{"compound": "CH3O/CoSi2(110), Co/Si-terminated surface", "system": "1.21 nm² cell", "method": "RPBE//rev-vdW-DF2", "remark": "not checked against measurements; the surface itself rearranges; at best metastable in rev-vdW-DF2; lies above a mixture of thinner and denser layers in rev-vdW-DF2; may be far too high, as forms that rebuild the surface were set aside", "mean formation energy per adsorbate (12.4 per nm², against CH4(g), H2O(g) and H2(g)) [eV]": 2.02}
{"compound": "CH3C/Ni2Al3(10-11) adlayer system with Al termination", "system": "1.21 nm² cell", "method": "rev-vdW-DF2", "remark": "not checked against measurements; the surface itself rearranges", "mean formation energy per adsorbate (9.1 per nm², against CH4(g) and H2(g)) [eV]": 2.13}
{"compound": "SiF* on Ir(100)", "system": "1.19 nm² cell", "method": "RPBE//rev-vdW-DF2", "mean formation energy per adsorbate (0.8 per nm², against HF(g), SiH4(g) and H2(g)) [eV]": -3.66, "mean formation energy per adsorbate (5.0 per nm², against HF(g), SiH4(g) and H2(g)) [eV]": -3.71, "mean formation energy per adsorbate (7.6 per nm², against HF(g), SiH4(g) and H2(g)) [eV]": -3.54, "mean formation energy per adsorbate (8.4 per nm², against HF(g), SiH4(g) and H2(g)) [eV]": -3.37, "mean formation energy per adsorbate (10.1 per nm², against HF(g), SiH4(g) and H2(g)) [eV]": -3.08, "mean formation energy per adsorbate (10.9 per nm², against HF(g), SiH4(g) and H2(g)) [eV]": -2.87}
{"compound": "adlayer of Me-amd on Al/Cu-terminated η2-CuAl(001) (axes b < c < a)", "system": "1.48 nm² cell, Me-amd: N,N'-dimethylacetamidinate", "method": "RPBE//rev-vdW-DF2", "remark": "not checked against measurements; the surface itself rearranges; at best metastable in rev-vdW-DF2; a forced packing, past saturation; may be far too high, as forms that rebuild the surface were set aside", "mean formation energy per adsorbate (4.7 per nm², against CH4(g), NH3(g) and H2(g)) [eV]": 6.46}
{"compound": "an adlayer of Me-amd on Al/Ru-terminated RuAl(110)", "system": "1.01 nm² cell, Me-amd: N,N'-dimethylacetamidinate", "method": "rev-vdW-DF2", "remark": "not checked against measurements; the surface itself rearranges; at best metastable in rev-vdW-DF2; a forced packing, past saturation", "mean formation energy per adsorbate (4.9 per nm², against CH4(g), NH3(g) and H2(g)) [eV]": 4.65}
{"compound": "an adlayer of atomic C on Al/Cu-terminated θ-CuAl2(101)", "system": "1.41 nm² cell", "method": "r2SCAN+rVV10//rev-vdW-DF2", "remark": "not checked against measurements; the surface itself rearranges; lies above a mixture of thinner and denser layers in rev-vdW-DF2", "mean formation energy per adsorbate (2.1 per nm², against CH4(g) and H2(g)) [eV]": 2.24, "mean formation energy per adsorbate (4.3 per nm², against CH4(g) and H2(g)) [eV]": 2.19, "mean formation energy per adsorbate (6.4 per nm², against CH4(g) and H2(g)) [eV]": 2.19}